Simulation summary

Crystal & System & Method & Remark & Isotropic ⁷⁷Se hyperfine coupling a [MHz] & Axial ⁷⁷Se hyperfine coupling b (A∥ = a + 2b) [MHz] \\
\hline
Si-I & defect pair of a substitutional Au dopant and a substitutional Se dopant, charge +1, spin 1, about C3v symmetry, nucleus: Se with 3 Si at 2.42 to 2.43 Å and 1 Au at 2.74 Å, part of the defect, 2.74 Å from the atom with the most spin & PBEsol on HSE06 geometries & the ground state is unsure; the isotropic part lacks core polarization; in a test radical the isotropic part was over 25% off the all-electron value & -10.1 & -2.07 \\